Compound; Symmetry; System; Functional; Result
Li4Be3V3O12Cl; P-43n; -; r²SCAN+U, of the electrons alone, at long wavelengths; "refractive index n 1.746; Δn 0.000"
Bi16Se3; R-3m; -; optB88-vdW; total magnetic moment per atom 0.0 Bohr magnetons per atom
ZnIn2GeN4; P-42m; -; r²SCAN+rVV10; volume 13 Å³/atom
ordered Mg0.25Zn0.75Te; P-43m; -; DFT (r2SCAN); "crystallographic density D_x 5.08 g cm⁻³; formation energy ΔE_cp relative to the most competing phases 16 meV atom⁻¹; cohesive energy 2.58 eV atom⁻¹"
Hf6TeO14; P-1; -; hybrid DFT (HSE06); calculated lowest direct bandgap 4.56 eV
ordered Ga0.5Al0.5Te; P6_3mc; -; HSE06+D3; calculated band gap 1.0 eV
Ti16Ge8O47Se; P1; -; hybrid DFT (HSE06); calculated band gap 3.8 eV
Hg3Ga2Sn6I14Br2Cl8; P-1; -; DFT (r2SCAN); formation enthalpy -0.7 eV atom⁻¹
RbCuTiO3; Cmcm; -; r²SCAN+rVV10; total magnetic moment per atom 0.0 Bohr magnetons per atom
Ca5Si2N6; C2/m; (20-1) surface; DFT (r2SCAN); surface energy σ 1.2 J m-2
MoPt8; I4/mmm; -; DFT (r2SCAN); total magnetic moment per atom 0.0 Bohr magnetons per atom
Pt3Ga2GeSi3; Pmmn; -; DFT (r2SCAN); volume 17 Å³/atom